reaction Ru(cymene)(chd)* + O* → Ru(chd)* + cyclo[C(CH(CH3)2)CHCHC(CH3)(O)CHCH]* on Ru(10-11), chd: 1,3-cyclohexadiene, cymene: p-cymene
functional: harmonic transition-state theory on optB88-vdW//rev-vdW-DF2
remark: the same calculation in rev-vdW-DF2 missed its lab check on barriers; the path may rise further; only an estimate, as no saddle converged
log10 of the forward rate constant in s⁻¹ at 200 °C, per site at unit coverages: -3.7
log10 of the forward rate constant in s⁻¹ at 300 °C, per site at unit coverages: -0.8
log10 of the forward rate constant in s⁻¹ at 400 °C, per site at unit coverages: 1.3